First-principles data

crystal  symmetry  method  remark  mixing enthalpy with respect to C2/m Sn2O3 and C2/m Sn2S3 [meV atom⁻¹]
Sn2SO2  Cm  rVV10  doubtful: the cell and its end members may not have kept one structure  46.86